Formula	Symmetry	System	Method	Result
RhSi	No. 62	unsupported nanowire of diameter 0.43 nm with its axis along [100], made, 6-atom Rh3Si3 repeat unit	DFT-r2SCAN	proportion of bulk bonds up to 2.89 Å long missing from the unrelaxed as-cut structure 50 %; ratio of undercoordinated to total atoms N_uc/N_tot for the ideal bulk truncation 100 %
Al3Sc	No. 221	unsupported nanowire of diameter 0.8 nm with its axis along [100], made, 12-atom Al9Sc3 repeat unit	DFT-r2SCAN	proportion of bulk bonds up to 3.47 Å long missing from the unrelaxed as-cut structure 36 %; ratio of undercoordinated to total atoms N_uc/N_tot for the ideal bulk truncation 100 %
WSi2	I4/mmm	free-standing 0.95 nm diameter [110] nanowire, 24 atoms per repeat, as W8Si16	DFT-r2SCAN	proportion of bulk bonds up to 3.13 Å long missing from the unrelaxed as-cut structure 27 %; ratio of undercoordinated to total atoms N_uc/N_tot for the ideal bulk truncation 75 %
TiSi	No. 62	unsupported nanowire of diameter 0.76 nm with its axis along [100], made, 20-atom Ti10Si10 repeat unit	DFT-r2SCAN	proportion of bulk bonds up to 3.08 Å long missing from the unrelaxed as-cut structure 32 %; ratio of undercoordinated to total atoms N_uc/N_tot for the ideal bulk truncation 80 %
Nb	No. 229	unsupported nanowire of diameter 1.09 nm with its axis along [110], made, 24 atoms per unit cell	DFT-r2SCAN	proportion of bulk bonds up to 3.45 Å long missing from the unrelaxed as-cut structure 27 %; ratio of undercoordinated to total atoms N_uc/N_tot for the ideal bulk truncation 75 %
MoP	No. 187	unsupported nanowire of diameter 0.63 nm with its axis along [10-10], made, 12-atom Mo6P6 repeat unit	DFT-r2SCAN	proportion of bulk bonds up to 2.94 Å long missing from the unrelaxed as-cut structure 39 %; ratio of undercoordinated to total atoms N_uc/N_tot for the ideal bulk truncation 92 %
Al	Fm-3m	free-standing 2.11 nm diameter [100] nanowire, 88 atoms per repeat	DFT-r2SCAN	proportion of bulk bonds up to 3.38 Å long missing from the unrelaxed as-cut structure 13 %; ratio of undercoordinated to total atoms N_uc/N_tot for the ideal bulk truncation 41 %
IrAl	No. 221	unsupported nanowire of diameter 0.83 nm with its axis along [100], made, 12-atom Al6Ir6 repeat unit	DFT-r2SCAN	proportion of bulk bonds up to 3.11 Å long missing from the unrelaxed as-cut structure 31 %; ratio of undercoordinated to total atoms N_uc/N_tot for the ideal bulk truncation 83 %
Ir	No. 225	unsupported nanowire of diameter 0.82 nm with its axis along [110], made, 10 atoms per unit cell	DFT-r2SCAN	proportion of bulk bonds up to 3.27 Å long missing from the unrelaxed as-cut structure 30 %; ratio of undercoordinated to total atoms N_uc/N_tot for the ideal bulk truncation 80 %
Ag	No. 225	unsupported nanowire of diameter 0.78 nm with its axis along [110], made, 8 atoms per unit cell	DFT-r2SCAN	proportion of bulk bonds up to 3.48 Å long missing from the unrelaxed as-cut structure 33 %; ratio of undercoordinated to total atoms N_uc/N_tot for the ideal bulk truncation 88 %
Ta	No. 229	unsupported nanowire of diameter 0.75 nm with its axis along [111], made, 7 atoms per unit cell	DFT-r2SCAN	proportion of bulk bonds up to 3.44 Å long missing from the unrelaxed as-cut structure 37 %; ratio of undercoordinated to total atoms N_uc/N_tot for the ideal bulk truncation 86 %
TaP	I41md	free-standing 0.6 nm diameter [100] nanowire, 6 atoms per repeat, as Ta3P3	DFT-r2SCAN	proportion of bulk bonds up to 3.03 Å long missing from the unrelaxed as-cut structure 33 %; ratio of undercoordinated to total atoms N_uc/N_tot for the ideal bulk truncation 100 %